DFT results

A Zn atom (neighbours O at 1.96, 1.98, 2.06, 2.16 and 2.27 Å; nearest metal Ga at 2.95 Å; 2.64 Å from the defect) at interstitial H (charge +1; as a hydroxyl; nearest metals Ga at 2.3 Å, Zn at 2.6 Å, In at 2.8 Å, In at 2.9 Å and In at 3.0 Å) in InGaZnO4 in the amorphous phase was studied in HSE06 ΔSCF on r²SCAN geometries (remark: not checked against measurements; a learned potential made the glass; includes a lasting rearrangement of the glass; without the cell's charged background, about 0.2 eV higher per unit of positive charge), where its core-level Zn 2p binding-energy shift (relative to its element's mean in the defect-free film) equals -0.26 eV.